Calculated properties

Within EAM (force field), Co3PtPdNi7 (space group Fmmm) (remark: without LO-TO splitting) is found to have a top zone-centre optical mode of 311 1/cm.